Computed values

| Crystal | Case | Method | Remark | Thermochemical threshold at 0 K [eV] |
|---|---|---|---|---|
| gas-phase dissociative ionization e⁻ + Co(MeCp)(CO) → Co(MeCp) + CO⁺ + 2 e⁻ | - | r2SCAN-D4//ωB97X-D3(BJ) | not checked against measurements | 16.50 |
| dissociative electron attachment to gas-phase Si2H5Cl yielding H⁻ and SiH3SiHCl | parent molecule: chlorodisilane | PBE0-D3(BJ)//ωB97X-D3(BJ) | not checked against measurements | 2.97 |
| gas-phase dissociative ionization e⁻ + GeH2(SMe2) → GeH(SMe2)⁺ + H + 2 e⁻ | - | CCSD(T)//ωB97X-D3(BJ) | not checked against measurements | 9.25 |
| e + MoH(CO)5 → H + Mo(CO)5+ + 2e (dissociative ionization, gas phase) | - | ωB97M-V//ωB97X-D3(BJ) | not checked against measurements | 9.59 |
| Pt⁻ production from gas-phase PtBr by electron attachment with Br atom loss | - | CCSD(T)//ωB97X-D3(BJ) | not checked against measurements; includes a large, rough spin-orbit shift | 0.71 |
| gas-phase dissociative electron attachment e⁻ + SnMe2(tBu) → SnMe(tBu) + CH3⁻ | - | ωB97M-V//ωB97X-D3(BJ) | not checked against measurements | 1.70 |
| process e⁻ + SiH(NSi2H6) → SiH + NSi2H6⁻ (dissociative attachment, gas phase) | - | B2GP-PLYP-D3(BJ)//ωB97X-D3(BJ) | not checked against measurements | 1.75 |
| the gas-phase ion-pair formation e⁻ + C6H5Br → Ph⁺ + Br⁻ + e⁻ | parent molecule: bromobenzene | B2GP-PLYP-D3(BJ)//ωB97X-D3(BJ) | not checked against measurements | 8.43 |